Simulation summary

Formula  Space group  System  Functional  Result  experimental value
YTaC<sub>2</sub>  R-3m, #166  -  DFT-r2SCAN  G 165 GPa; Young's modulus of elasticity 397 GPa; Poisson's ratio 0.20; density 9.27 g/cc; bulk modulus 221 GPa; universal anisotropy index (5G_V/G<sub>R</sub> + K<sub>V</sub>/K<sub>R</sub> − 6) 0.06  -
Rb<sub>3</sub>NaBe<sub>2</sub>H<sub>8</sub>  P-3m1, #164  -  DFT-r2SCAN  Rb 4p orbital occupancy per atom 6.0; Rb 4p-band center vs. VBM (occupied states) -9.60 eV; H 1s orbital occupancy per atom 1.2; H 1s-band center vs. VBM (occupied states) -1.26 eV  -
Cu<sub>2</sub>ZrTe<sub>3</sub>  C2/m, #12  -  DFT-HSE06  calculated energy gap 0.30 eV  -
BaPb2F6  C2/m  -  r²SCAN shifted to the HSE06 gap + spin-orbit coupling  photon energy at which the direct absorption coefficient reaches 1 μm⁻¹ 4.92 eV; calculated offset of the absorption onset above the band gap 0.11 eV; photon energy at which the direct absorption coefficient reaches 10 μm⁻¹ 5.18 eV; direct absorption coefficient at 589 nm 0.00 per μm; ideal solar cell efficiency η (thickness L = 0.5 μm, direct absorption) 0.0 %  -
Cu<sub>2</sub>InAlSe<sub>2</sub>S<sub>2</sub>  C2, #5  -  r²SCAN shifted to the HSE06 gap  refractive index in the long-wavelength limit 2.61; ion-clamped dielectric constant 6.82; index of refraction n for 589 nm light 2.90; Δn (long-wavelength limit) 0.026; birefringence at a wavelength of 589 nm 0.061; photon energy at which the direct absorption coefficient reaches 1 μm⁻¹ 1.77 eV  -
CsGd(SO<sub>4</sub>)<sub>2</sub>  P-3, #147  -  DFT-r2SCAN  volume magnetization μ<sub>0M</sub> 0.37 T  -
RbHg(OCN)<sub>3</sub>  Pnma, #62  -  r²SCAN shifted to the HSE06 gap  refractive index in the long-wavelength limit 1.66; ion-clamped dielectric constant 2.77; index of refraction n for 589 nm light 1.69; Δn (long-wavelength limit) 0.303; birefringence at a wavelength of 589 nm 0.324; V-number 37  -
Mn<sub>23</sub>B<sub>2</sub>C<sub>4</sub>  Imm2, #44  -  DFT-r2SCAN  atomic volume 10.8 Å3/atom  -
LaPd4GaAl2  R-3m  -  DFT-r2SCAN  plasma frequency ω<sub>p</sub> 4.87 eV; root mean square (RMS) electron velocity on the Fermi surface 5.98 ×10⁵ m/s; resistivity–mean free path product (ρλ) 13.8 ×10⁻¹⁶ Ω m²; ω<sub>p</sub>,min 3.57 eV; largest principal value of ω<sub>p</sub> 5.41 eV; product of resistivity and electron mean free path along the most favourable axis 11.2 ×10⁻¹⁶ Ω m²  -
RbTlHgCl4  P21/m  -  r²SCAN + spin-orbit coupling  valence-band spin splitting 0.00 meV; valence-band linear Rashba/Dresselhaus spin-splitting coefficient 0.00 eV Å; energy separation of the spin-split conduction bands 0.00 meV; spin-splitting coefficient α<sub>CB</sub> 0.00 eV Å  -
RbGdCl<sub>4</sub>  P-1, #2  -  r²SCAN+rVV10 shifted to the HSE06 gap  index of refraction at 28° to the b-axis for a wavelength of 589 nm 1.70; refractive index at 589 nm for light polarized at 38° to a 1.72; RI at 589 nm (close to the ab-plane normal) 1.74  -
RbBa<sub>2</sub>LaTe<sub>4</sub>  P2/m, #10  -  r²SCAN+rVV10  E<sub>form</sub> -1.86 eV atom⁻¹  -
Fr<sub>2</sub>(OH)Cl  P2<sub>1</sub>/m, #11  -  r²SCAN+rVV10 shifted to the HSE06 gap  photon energy at which the direct absorption coefficient reaches 1 μm⁻¹ 4.94 eV; calculated offset of the absorption onset above the band gap 0.44 eV; photon energy at which the direct absorption coefficient reaches 10 μm⁻¹ 6.18 eV; direct absorption coefficient at 589 nm 0.00 per μm; ideal solar cell efficiency η (thickness L = 0.5 μm, direct absorption) 0.0 %  -
spinel CuCr<sub>2</sub>Se<sub>4</sub>  -  -  DFT-r2SCAN  local magnetic moment on Cu -0.16 μB; local magnetic moment on Cr 2.86 μB; local magnetic moment on Se -0.16 μB  ordered moment = 2.3179 μB (spinel, for Cr, 298 K, B site)
AuGaSn  P4/nmm, #129  -  DFT-r2SCAN  NN Au–Ga separation 2.66 angstrom; NN Au–Sn separation 2.91 angstrom  -
Ba<sub>2</sub>CaSnS<sub>4</sub>  P2/m, #10  -  r²SCAN+rVV10 shifted to the HSE06 gap  refractive index in the long-wavelength limit 2.46; ion-clamped dielectric constant 6.07; index of refraction n for 589 nm light 2.66; Δn (long-wavelength limit) 0.043; birefringence at a wavelength of 589 nm 0.044; photon energy at which the direct absorption coefficient reaches 1 μm⁻¹ 2.71 eV  -
TiMnFeGa  F-43m, #216  -  DFT-r2SCAN  Ti 3d orbital occupancy per atom 3.0; barycentre of the filled part of the Ti 3d band referenced to the Fermi energy -1.76 eV; Mn 3d orbital occupancy per atom 5.7; barycentre of the filled part of the Mn 3d band referenced to the Fermi energy -2.70 eV; Fe 3d orbital occupancy per atom 6.8; barycentre of the filled part of the Fe 3d band referenced to the Fermi energy -2.34 eV  -
Hf<sub>6</sub>CrAs<sub>2</sub>  P-62m, #189  -  DFT-r2SCAN  density of states at the Fermi level with spin-orbit coupling 0.56 per eV per atom  -
Gd(IO<sub>3</sub>)<sub>3</sub>  P2<sub>1</sub>/c, #14  -  DFT-r2SCAN  magnitude of the Gd spin magnetic moment with spin-orbit coupling 6.86 μB; net spin moment with SOC 6.97 μB per formula unit  -
EuYCuSeS<sub>2</sub>  Cmcm, #63  -  DFT-r2SCAN  E<sub>form</sub> -1.87 eV atom⁻¹  -
Ru<sub>2</sub>TaGe  I4/mmm, #139  -  DFT-r2SCAN  plasma frequency ω<sub>p</sub> 4.33 eV; root mean square (RMS) electron velocity on the Fermi surface 5.63 ×10⁵ m/s; resistivity–mean free path product (ρλ) 15.0 ×10⁻¹⁶ Ω m²; ω<sub>p</sub>,min 2.11 eV; largest principal value of ω<sub>p</sub> 6.88 eV; product of resistivity and electron mean free path along the most favourable axis 5.91 ×10⁻¹⁶ Ω m²  -
ScCu<sub>2</sub>As<sub>2</sub>  P-3m1, #164  -  DFT-r2SCAN  product of resistivity and electron mean free path along the least favourable axis 13.8 ×10⁻¹⁶ Ω m²  -
Tl<sub>2</sub>BiFeO<sub>6</sub>  C2/c, #15  -  r²SCAN+U shifted to the HSE06 gap  refractive index in the long-wavelength limit 2.45; ion-clamped dielectric constant 6.00; index of refraction n for 589 nm light 2.80; Δn (long-wavelength limit) 0.139; birefringence at a wavelength of 589 nm 0.252; photon energy at which the direct absorption coefficient reaches 1 μm⁻¹ 2.39 eV  -
Ni<sub>2</sub>Rh<sub>3</sub>Ir<sub>2</sub>  P-1, #2  193Ir Mössbauer parameters  DFT-r2SCAN  Ir isomer shift relative to Ir metal 0.80 mm/s  -